single-silanol-terminated (101) surface of α-cristobalite SiO₂ with a hydroxyl density of 4.9 nm⁻², etch step (*O)2TiF2 + HF(g) + H2O(g) → (*O)TiF3 + *OH + H2O(g) (HF breaking the Ti-O back bond, with H2O as the proton's relay; once the site has reacted with 1 HF; Ti in place of the reacting Si atom; the site also has a dative bond to *OH), 1.63 nm² cell / transition-state theory on HSE06-D3(BJ)//r2SCAN+rVV10 (remark: r2SCAN+rVV10 missed its lab check on barriers; the products lie above the transition state) / log₁₀[k(25 °C)/s⁻¹] for reaction from the adsorbed complex 2.0 / log₁₀[k(250 °C)/s⁻¹] for reaction from the adsorbed complex 7.1 / log₁₀[k(600 °C)/s⁻¹] for reaction from the adsorbed complex 9.8
otherwise H-passivated Si(111) surface, reaction Ge2H6(g) → Ge2H5* + H* (dissociative adsorption) at two neighbouring top atoms (bare Si and bare Si), 1.15 nm² cell / transition-state theory on r2SCAN+rVV10 (remark: this method missed its lab check on barriers) / lg(k/s⁻¹), adsorbed state → TS, at 800 °C 11.7 / lg(k/s⁻¹), adsorbed state → TS, at 1000 °C 11.8